Simulation summary

LDA+U predicts that CaFeTeO6 in P312 (spin spiral with a rotation angle of 120°) (remark: doubtful) has an energy relative to the FM-initialized state of 3.854 meV per Fe atom.
PBEsol gives ZrFeOs2B2 in Cmmm (spins 120° spiral) (remark: doubtful) an energy relative to the FM-initialized state of 45.35 meV per Fe atom.
r2SCAN gives Pt2FeNi2Si2 in C2/m (spin spiral with a rotation angle of 120°) (remark: doubtful) an energy relative to the FM-initialized state of 10.04 meV per Fe atom.
HSE06 gives Sc2Fe3Ir in R-3m (UUD spin structure) (remark: doubtful) an energy relative to the FM-initialized state of 324.8 meV per Fe atom.
SOGGA predicts that FeIr6Al in P4/mmm (UUD spin structure) (remark: doubtful) has an energy relative to the FM-initialized state of -11.54 meV per Fe atom.
N12 predicts that SrAcFeO4 in I4mm (UUD spin structure) (remark: doubtful) has an energy relative to the FM-initialized state of 191.1 meV per Fe atom.
r2SCAN predicts that BaSrFe2O6 in P4/mmm (UUD spin structure) (remark: doubtful) has an energy relative to the FM-initialized state of 29.24 meV per Fe atom.
LDA gives Fe3N2 in R-3c (120-degree spin ordering) (remark: doubtful) an energy relative to the FM-initialized state of 0.877 meV per Fe atom.